| crystal | symmetry | system | theory | remark | result | measured |
|---|---|---|---|---|---|---|
| LaCuAl3 | C2/m | (001) surface | r²SCAN | - | surface energy per unit area 0.51 J m⁻² | - |
| Y3Ni8Ge8 (yttrium nickel germanide) | I4/mmm | (118) surface | r²SCAN | on (118), O next to Y, H to Ni and Y | H2O dissociation barrier relative to the adsorbed molecule at the r2SCAN level 0.57 eV; EFS(H2O dissociation, adjacent fragments, r²SCAN) -1.43 eV; r2SCAN TS energy for H2O dissociation relative to the gas-phase molecule and clean surface -0.49 eV | - |
| LiBeSb (lithium beryllium antimonide) | F-43m | - | HSE | - | theoretical band-gap energy 1.53 eV | - |
| Al | P4132 | - | r²SCAN | - | compression modulus 81 GPa | Al (Fm-3m): bulk modulus 75 GPa (pure, soft) |
| MnCoB2 (manganese cobalt boride) | P-1 | (001) surface | r²SCAN | - | surface energy per unit area 2.16 J m⁻² | - |
| HgGaS2Cl | I-42d | - | r2SCAN+rVV10 | - | net magnetization 0.00 μ_B/atom | - |
| GaSi3O3N3 | P-6m2 | - | r²SCAN | - | ΔHf -1.71 eV per atom | - |
| SrCa2B12O21 | Pm | - | r²SCAN | - | ΔHf -2.80 eV per atom | - |
| PON | I212121 | - | r²SCAN | - | ε∞ (r2SCAN) 3.04 | - |
| Sc4Ta2C5 (scandium tantalum carbide) | C2/m | - | r²SCAN | - | ΔHf -0.74 eV per atom | - |
| 1T-CrTe2 | - | - | r2SCAN+rVV10 | - | volume 26.0 Å3/atom | - |
| Mg15PdHf16N32 (magnesium palladium hafnium nitride) | I-4m2 | (105) surface | r²SCAN | - | surface energy per unit area 1.69 J m⁻² | - |